rhombohedral LiCo₃Fe₃SiGe₃ (R3m); PET-OMat-S (machine-learned potential); G_Hill 74.55 GPa; E_VRH 191.5 GPa; C11 270.9 GPa; C12 109.9 GPa; C13 68.87 GPa; C33 296.1 GPa